Simulation summary

With PBEsol, we obtain for Y3Ru2Au [P4/mmm] a V/N of 20 A^3/atom. With r2SCAN, we obtain for SmNiSi [I41md] a V/N of 19 A^3/atom. With r2SCAN+D3(BJ)-ATM, we obtain for C12H8AgN5O3 [C2] a directional harmonic mean hole mass ⟨1/m_h*⟩⁻¹ of 4.007 m₀. Calculations on Mn3 Si4 [I4/mmm] (spins ferromagnetic) with MS-B86bl yield a net magnetization of 0.1 μ_B/atom. Calculations on Mn1 V6 W1 [Cmmm] with r2SCAN yield a V/N of 13 A^3/atom. With MACE-MPA-0 (machine-learned potential), we obtain for Ag6 Br1 O5 P1 [F-43m] a heat of formation of -0.8 eV per atom. Calculations on Al1 Cu1 Sc1 Sn1 [Pmmm] with HSE06 yield a heat of formation of -0.4 eV per atom. With PBEsol, we obtain for Co1 Ge2 Ir3 [P-6m2] an average DOS within approximately ±0.2 eV of the Fermi level of 0.616 states/eV per atom. Calculations on SrCu2O2 [I41/amd] (+2% biaxial strain in the (100) plane) with LDA (remark: doubtful: the result may owe much to the strain of another method's geometry) yield a CBM effective mass of 1.33 m₀. With optPBE-vdW, we obtain for Ni3 Pt5 Si4 [I-42m] (I-42m order with 42% unlike pairs) an average DOS within approximately ±0.4 eV of the Fermi level of 0.436 states/eV per atom and an energy relative to the I-42m ordering with 75% unlike pairs of 23.59 meV atom⁻¹. Calculations on AlF3 [Pm-3m] with PBEsol yield a mass density of 2.969 g/cm³, an average nearest-neighbour interatomic distance of 1.804 Å, a lattice parameter along the a axis of 3.608 Å and an average of the 6 shortest interatomic distances from the Al site of 1.804 Å. Measurements on AlF3 (R-3c) find a density of 3.07 g/cm³ (288 to 298 K). With PBEsol, we obtain for Al4 Ge1 O4 [Cmc2_1] a V/N of 16 A^3/atom.